Simulation summary

Compound, Space group, Case, Method, Remark, Result
2H-WSe2, P63/mmc, "Re on W's site, 2H polytype, at the measured lattice, charge +1, atom: Se with 1 Re at 2.51 Å and 2 W at 2.52 Å, 2.5 Å from the defect", HSE06 ΔSCF on r²SCAN geometries, "such values missed their lab check, which had only other elements", core-level Se 3d binding-energy shift (relative to the perfect crystal) 0.59 eV
diamond cubic Si, -, "Se_Si–As_Si center, charge +1, atom: Se with 3 Si at 2.39 Å, part of the defect", r²SCAN ΔSCF, "such values missed their lab check, which had only other elements; one k-point can split like atoms by about 0.3 eV; less sure, as charge may have moved towards the hole", core-level Se 3d binding-energy shift (relative to Se on Si's site at charge 0) 0.04 eV; final-state (screening) part of the Se 3d shift (relative to Se on Si's site at charge 0) 0.23 eV